According to r2SCAN, As at the O position (site 2 of 2) in NaHgPO4 (No. 63) (1 in every 16 substituted) has an a of 5.966 Å, a cell length b of 9.385 Å, a c lattice constant of 6.871 Å, a mean nearest-neighbor distance d_NN of the dopant site of 2.267 Å and a relative change in volume per atom of 7.880 %.
According to r2SCAN, Sn substituting for P (next to 4 In) in In7AlP2Sb6 (Pm) (1 in 4) has an a of 9.028 Å, a cell length b of 4.484 Å, a c lattice constant of 12.84 Å, an average distance from the dopant site to its 4 nearest neighbors of 2.795 Å and a relative change in volume per atom of 1.676 %.
According to HSE06, Ru at the Ca position in scheelite-type CaWO4 (1 in every 8 substituted) has an a of 5.255 Å, a c lattice constant of 11.35 Å, an average distance from the dopant site to its 8 nearest neighbors of 2.433 Å and a relative change in volume per atom of -0.761 %.
At the r2SCAN level, Cu substituting for Ti in karrooite (MgTi2O5) (Cmcm) (8.33% Cu) shows an a of 3.748 Å, a cell length b of 9.704 Å, a c lattice constant of 9.954 Å, an average distance from the dopant site to its 6 nearest neighbors of 1.941 Å and a relative change in volume per atom of -0.310 %.